## F occupying the oxygen site in underdense a-InGaZnO₄ (ρ = 4.75 g cm⁻³), at an O site originally bonded to Ga at 1.84 Å, Ga at 2.02 Å, In at 2.25 Å, Zn at 2.35 Å
DD-PBE0 results
remark: a learned potential made the glass; not checked against measurements; one site in one model
Fermi level, counted upwards from the conduction band minimum, at which the ion takes two electrons and parts into a neutral O vacancy and a distant ion (charge +1): -0.07 eV